| Formula | Symmetry | Case | Method | Remark | Volume [Å³/atom] |
|---|---|---|---|---|---|
| Cu4Hg2SiGeS8 | No. 6 | -0.5% uniaxial strain along [100] | HSE06 | - | 19.8 |
| Sr2CuInO3Te | P4/nmm | - | HISS+SOC | - | 17.8 |
| ScAg4Al | F-43m | - | OFR2 | - | 18.1 |
| RbMgCsF4 | I4mm | - | SevenNet-l3i5 (machine-learned potential) | - | 18.4 |
| SnZn4Te2Se3 | No. 8 | - | PBEsol | - | 26.2 |
| Rb2InBiBr4Cl2 | P1 | - | CAM-B3LYP | - | 40.7 |
| MgCd2Te3 | No. 164 | - | r²SCAN | - | 27.7 |
| MgCd3Pt4In4 | No. 215 | - | HISS | - | 21.5 |
| Cs3KAu2AsP | Pm | - | MS1 | - | 35.7 |
| TiIrGe | No. 194 | - | PBEsol | - | 14.6 |
| IBr | Cmcm | - | rVV10 | doubtful: it relaxed to a cell whose proportions differ from the given one's by over 8% | 36.6 |
| MgZr2Rh | No. 99 | +0.5% uniaxial strain along [110] | MS-B86bl | - | 19.8 |
| Mo3SnS7Te | No. 156 | - | HSE06+D3(BJ) | - | 18.4 |
| Mg6SO3Se2 | No. 1 | +2% biaxial strain in the (100) plane | r²SCAN | - | 17.8 |
| In3TeSeS | No. 156 | - | SevenNet-l3i5 (machine-learned potential) | doubtful: it relaxed to a cell whose proportions differ from the given one's by over 8% | 27.4 |
| Au2Zn | No. 36 | - | HISS | - | 16.8 |